Simulation summary

Crystal  Space group  Theory  Shear modulus (Hill average) [GPa]  Young's modulus (Hill average) [GPa]  Poisson's ratio (Hill average)  Longitudinal speed of sound in a polycrystal [km/s]  Transverse speed of sound in a polycrystal [km/s]  Elastic Debye temperature [K]
Mo3Al  Immm  MACE-MPA-0 (machine-learned potential)  84.82  227.7  0.342  6.461  3.167  425.1